With r²SCAN, we obtain for Mn2AlCr3S8 [R-3m] (at 300 K) a 100 × F_cubic/F_harmonic at classical thermal displacements of 17, a % of heat-carrying phonon scattering from 4ph processes of 4 and a percentage of κ_lat carried by phonon coherences of 2.